Computed values

formula & space group & case & theory & remark & result \\
\hline
Cd8SeTe7 & Pmm2 & - & TASK & - & median optical transition energy E_med 5.602 eV \\
Ga₂Sc₆O & Fm3̄m & neutral antisite Ga on the Sc sublattice, pure-element reservoirs, 36-atom supercell & mBEEF & doubtful: it includes the strain energy of another functional's geometry & E_f 0.16 eV \\
FeBaSi₃ & I4mm & - & PBEsol+DMFT & - & max. long-lived d moment (PM state) 0.583 μB; maximum instantaneous local moment of a d shell 1.786 μB; quasiparticle mass enhancement 1/Z 1.484 \\
Al₃Ru₂ & I4/mmm & (110) face, 4.3 Å thick layer & r²SCAN+rVV10 & - & vacuum work function 4.69 eV \\
AgCoZr₄ & P4/mmm & - & PBEsol+DMFT & - & max. long-lived d moment (PM state) 0.499 μB; maximum instantaneous local moment of a d shell 1.493 μB; quasiparticle mass enhancement 1/Z 1.383 \\
Ag₂Pt₄Se₅S & Cm & - & PET-OMat-S+D3(BJ) (machine-learned potential) & - & bulk modulus B0 76 GPa \\
WTiK₂N₄ & I4̄ & neutral K-site vacancy (site 1 of 2), 40 atoms per supercell & GGA-PBEsol & doubtful: the moment doesn't fit the electron count, so bands are partly filled on this k-mesh & M_tot per cell 0.544 μB; largest local spin magnetic moment μ_spin 0.030 μB \\
ZnAu₂Mg₃ & P4/mmm & (101) face, 9.4 Å thick layer & r²SCAN & - & surface formation energy 1.10 J/m² \\